Simulation summary

The (101) surface of Rb2PdI6 (I4/m) (12.7 Å film) was studied in HSE, where its electron affinity equals 5.04 eV.